tetragonal Pd3Al (space group I4/mcm, #140)
functional: PET-OMat-S (machine-learned potential)
remark: without LO-TO splitting
top optical phonon: 300 cm-1

orthorhombic CsRbTe3 (space group Cmc2_1, #36)
functional: PET-OMat-S (machine-learned potential)
remark: without LO-TO splitting
top optical phonon: 162 cm-1

rhombohedral Ti3Ru4Zn (space group R-3m, #166)
functional: PET-MAD-S 1.6 (machine-learned potential)
remark: without LO-TO splitting
top optical phonon: 282 cm-1

orthorhombic SrAgZn2In (space group Imm2, #44)
functional: SevenNet-0 (machine-learned potential)
remark: without LO-TO splitting
top optical phonon: 146 cm-1

monoclinic Sn2PtS5Se (space group Cm, #8)
functional: PET-MAD-S 1.6+D3(BJ) (machine-learned potential)
remark: without LO-TO splitting
top optical phonon: 332 cm-1

orthorhombic Ta2InSe2S2 (space group Imm2, #44)
functional: DFT (PBEsol)
remark: without LO-TO splitting
top optical phonon: 355 cm-1

trigonal BaSr2Ca4 (space group P3m1, #156)
functional: DFT (PBEsol)
remark: without LO-TO splitting
top optical phonon: 142 cm-1

Ti5In6 (space group Immm)
functional: PET-OMat-S (machine-learned potential)
remark: without LO-TO splitting
top optical phonon: 231 cm-1

tetragonal MgZr4Cu (space group P4/mmm, #123)
functional: MACE-MPA-0 (machine-learned potential)
remark: without LO-TO splitting
top optical phonon: 223 cm-1

hexagonal MgScGa (space group P6_3/mmc, #194)
functional: DFT (PBEsol)
remark: without LO-TO splitting
top optical phonon: 340 cm-1

tetragonal Hf2Ti2BiSb (space group I4mm, #107)
functional: DFT (PBEsol)
remark: without LO-TO splitting
top optical phonon: 301 cm-1

tetragonal IrZn8 (space group I4/mmm, #139)
functional: DFT (PBEsol)
remark: without LO-TO splitting
top optical phonon: 197 cm-1

orthorhombic AuSnInSe3 (space group Cmcm, #63)
functional: DFT (PBEsol)
remark: without LO-TO splitting
top optical phonon: 223 cm-1

tetragonal SrMn2C2 (space group I4/mmm, #139)
functional: DFT (PBEsol)
remark: doubtful: it relaxed to a cell whose proportions differ from the given one's by over 8%; without LO-TO splitting
top optical phonon: 617 cm-1

tetragonal Mg2LaSnGe (space group I4mm, #107)
functional: DFT (PBEsol)
remark: without LO-TO splitting
top optical phonon: 276 cm-1

tetragonal Sr2Ag2In (space group P4/mbm, #127)
functional: DFT (PBEsol)
remark: without LO-TO splitting
top optical phonon: 148 cm-1

hexagonal Pt3Al2 (space group P6_3/mmc, #194)
functional: PET-OMat-S (machine-learned potential)
remark: without LO-TO splitting
top optical phonon: 423 cm-1

tetragonal Nb5CrMn4 (space group P4/mmm, #123)
functional: DFT (PBEsol)
remark: without LO-TO splitting
top optical phonon: 297 cm-1

Ti2Pd2InBi (space group I-42d)
functional: SevenNet-0+D3(BJ) (machine-learned potential)
remark: without LO-TO splitting
top optical phonon: 219 cm-1

tetragonal SrIr2In2 (space group I4/mmm, #139)
functional: SevenNet-l3i5 (machine-learned potential)
remark: without LO-TO splitting
top optical phonon: 185 cm-1

In2GaP2Sb (space group Cm)
functional: DFT (PBEsol)
remark: without LO-TO splitting
top optical phonon: 343 cm-1

trigonal BaCaAg2Zn2 (space group P-3m1, #164)
functional: SevenNet-l3i5 (machine-learned potential)
remark: without LO-TO splitting
top optical phonon: 184 cm-1

hexagonal Hf3AuCu2Zn3 (space group P-62m, #189)
functional: MACE-MPA-0 (machine-learned potential)
remark: doubtful: it relaxed to a cell whose proportions differ from the given one's by over 8%; without LO-TO splitting
top optical phonon: 198 cm-1

tetragonal CrTiCN (space group P4mm, #99)
functional: DFT (PBEsol)
remark: without LO-TO splitting
top optical phonon: 692 cm-1